Simulation summary

| Formula | Case | Theory | Remark | Outward kinetic energy left to the Pd once it has escaped (estimated after a recoil of 5.061 eV) [eV] | Outward kinetic energy left to the Pd once it has escaped (estimated after a recoil of 6.697 eV) [eV] |
|---|---|---|---|---|---|
| clean Pd(110) | recoil ejection of Pd from the surface, kick along the outward normal to the Pd atom, which has 7 Pd-Pd bonds to the surface and is outermost, 0.86 nm² cell at 0 K | r2SCAN molecular dynamics | not checked against measurements; r2SCAN probably overstates the slab's magnetism | 0.18 | 1.91 |